Simulation summary

Within WC, a neutral Zrᵢ center in orthorhombic Zr₂Sn (Pnma) (24-atom cell) is found to have a density of states within about 0.4 eV of the Fermi energy of 0.847 states/eV per atom.

Pb2FeNbO6 (Amm2) was studied in r²SCAN-L (remark: not the ground state), where its density of states within about 0.4 eV of the Fermi energy equals 0.209 states/eV per atom, its spin polarization around the Fermi energy equals -52.82 % and its largest single-site spin moment (m_max) equals 3.728 Bohr magnetons. As measured, PbFe0.5Nb0.5O3 (alloy, rhombohedral perovskite, R3) has an ordered moment of 2.55 μB (polycrystal, for Fe, 4.2 K, neutron diffraction).